Computed values

2H-tungsten(IV) selenide, Al at the W position (AlW) by G0W0@r²SCAN + r²SCAN+rVV10 relaxation energies (remark: a charge may not be stable; a doubtful quasiparticle; not converged with the cell's size; not checked against measurements) -> (2-/3-) defect level above the top of the valence band 1.63 eV
tetragonal intermetallic Zr2Ni2In [P4/mbm], r2SCAN structure by hybrid DFT (HSE06) -> ⟨v_F⟩ 5.01 ×10⁵ m/s
cubic elemental ruthenium [Fm-3m], yttrium replacing ruthenium at the intrinsic stacking fault on the (111) plane by r²SCAN (VASP) (remark: not checked against measurements) -> ΔE_seg (site adjacent to the fault plane, nearest position, negative = segregation favored) 0.890 eV, E_seg at the most stable site near the fault, negative for binding -0.111 eV
amorphous HfO2 surface bearing 6.7 OH groups per nm², reaction O-H* + HfCp(NMe2)3 → O-Hf(C5H5)(NMe2)2* + HNMe2 (HfCp(NMe2)3 = (cyclopentadienyl)tris(dimethylamido)hafnium) at a full inhibitor layer of (dimethylamino)trimethylsilane (bound by SiMe3(NMe2) + H* → SiC3H9* + C2H7N; 2.5 per nm²), 1.19 nm² cell, gas at 10 Pa by transition-state theory on ωB97M-V//r²SCAN+rVV10 (remark: not checked against measurements; a surface atom is drawn up, over an unknown barrier; an unconfirmed saddle; one patch of a glass that a learned potential made; other bonds change too; the separated products may be too high; with estimated vibrations) -> log10 of the site-normalised net rate (s⁻¹) at 150 °C, parallel reactions not considered -20.1, log10 of the site-normalised net rate (s⁻¹) at 250 °C, parallel reactions not considered -17.6, log10 of the site-normalised net rate (s⁻¹) at 350 °C, parallel reactions not considered -15.9
alpha-aluminum(III) oxide, Zr at the Al position (ZrAl), charge +1, no free-carrier scattering, 1e20 defects/cm³, averaged over directions by r²SCAN + T-matrix and Boltzmann transport (remark: this method missed its lab check on dopants that give free carriers; the defect's scattering is probably a little low) -> LTC at 300 K with a 20 nm boundary MFP 11.0 W/m-K, LTC at 300 K with a 100 nm boundary MFP 16.8 W/m-K, LTC at 300 K with a 1000 nm boundary MFP 23.8 W/m-K
O vacancy near the interface of orthorhombic Hf0.5Zr0.5O2(100) on amorphous SiO2, 0.7 Å into the orthorhombic Hf0.5Zr0.5O2 from interface 1, total charge 0, reaction: the O vacancy + H2 → 2 H on its cations by r²SCAN+rVV10 (remark: one path at one site in one model; the H2 is bound to the site; a doubtful saddle; no saddle lies above both ends; more than one step, with one saddle converged; not checked against measurements) -> TS energy referenced to the separated reactants, neutral site and gas-phase H2 0.52 eV
bare (110) face of molybdenum, Mo(CO)6 adsorbed on a full inhibitor layer of butylamine (bound by BuNH2 → C4H10N* + ½ H2; 5.9 per nm²), 1.54 nm² cell by transition-state theory on optB88-vdW//r²SCAN+rVV10 (remark: not checked against measurements; with estimated vibrations) -> log10 k_des (k_des in s⁻¹) for desorption of the intact molecule at 150 °C 11.8, log10 k_des (k_des in s⁻¹) for desorption of the intact molecule at 250 °C 12.7
non-crystalline InGaZnO4, Zn atom (bonded to 4 O; 3.81 Å from the defect) at an O vacancy (charge 0; the missing O was bonded to 2 In and 2 Zn; nearest metals In at 1.4 Å, Zn at 1.8 Å, In at 2.4 Å, Zn at 2.8 Å and In at 3.8 Å) by DFT (r2SCAN) (remark: not checked against measurements; a learned potential made the glass; with the core hole its sign may differ) -> ΔE_B(Zn 1s, initial state) with respect to the pristine-film Zn average -0.06 eV, initial-state zinc 1s core-electron binding energy minus that of the same atom without the defect 0.30 eV
electron-impact cracking of ZnF(NH2) gas to Zn(NH2)⁺ + F + 2e⁻ by r²SCAN-D4//ωB97X-D3(BJ) (remark: not checked against measurements) -> thermochemical threshold at 0 K 13.49 eV
acid ionization of [Ni(H2O)6]³⁺ in water to H⁺ and the conjugate base [Ni(OH)(H2O)5]²⁺ by PBE0-D3(BJ)/SMD//B3LYP-D4 with 12 explicit outer waters (remark: the same calculation in ωB97M-V/SMD missed its lab check; the method's mean absolute error on like measurements is 2.2 log units; a ligand is largely a radical, so the oxidation state is only formal) -> pK_a at 25 °C -2.5
amorphous multicomponent oxide with In, Ga and Zn cations in a mole ratio of 2:1:1, O atom (bonded to 1 In and 3 Zn; 3.54 Å from the defect) at interstitial H (charge +1; as a hydroxyl; nearest metals Zn at 2.3 Å, In at 2.6 Å, In at 2.7 Å, In at 2.9 Å and In at 2.9 Å) by LAK on r²SCAN geometries (remark: such values missed their lab check; a learned potential made the glass) -> ¹⁷O C_Q 3.52 MHz
free pair of neutral cobalt and lutetium atoms, lowest electronic state found, classical scattering by the repulsive part of the potential, by centre-of-mass energy by scalar-relativistic MP2 (remark: not checked against measurements; less sure, as one determinant describes the pair poorly; far from CCSD(T), as second order isn't enough) -> cross section for momentum transfer at an energy of 100 eV 3.77 Å², cross section for momentum transfer at an energy of 300 eV 2.53 Å²
HfCp2 adsorbed on Si-terminated HfSi(210) (axes b < c < a) by r²SCAN+rVV10//rev-vdW-DF2 (remark: the same calculation in rev-vdW-DF2 missed its lab check) -> ΔE_f (vs. Hf(s), CH4(g), H2(g)) 10.31 eV
the aqueous conversion of [Hf(C3H2O4)(H2O)6]²⁺ (square antiprismatic, singlet, ligand bound by 2 carboxyl O) to [Hf(C3H3O4)(OH)(H2O)5]²⁺ (dodecahedral, singlet, ligand bound by 2 carboxyl O, protonated at carboxyl O), balanced by liquid water; ligand, in any protonation state: malonate by ωB97M-V/SMD//B3LYP-D4 with no outer waters (remark: not checked against measurements) -> ΔG°(25 °C) 9.5 kJ/mol
2-atom Au cluster on the bare, p(2×2)-reconstructed Si(100) surface with buckled dimers, unreacted with the surface by DFT (PBEsol) (remark: the same calculation in r2SCAN+rVV10 missed its lab check; may include a change of the surface itself; a much lower form may have been missed; the heaped form may be barely stable, or a saddle) -> energy of the heaped or upright form less the flat-lying form 2.28 eV
HfO2/SiO2 on Si(001) (model 2), O atom (bonded to 1 Si at 1.63 Å and 2 Hf at 2.19 to 2.21 Å; 0.1 Å into the amorphous HfO2 from the SiO2/HfO2 interface nearest the channel's upper face) in a stack by PBEsol ΔSCF on HSE06 geometries (remark: atoms' shifts narrowly missed their lab check; one small model of the interface; a final state kept from drawing electrons into an empty level; includes this model's interface dipole) -> O 1s binding energy shift with respect to the average peak position within the amorphous SiO2 on the upper surface of the channel -0.48 eV, oxygen 1s chemical shift excluding final-state screening, referred to the average photoemission line inside the amorphous SiO2 on the upper surface of the channel 0.13 eV, total minus initial-state O 1s core-level shift, both relative to the mean line inside the amorphous SiO2 on the channel's upper face -0.61 eV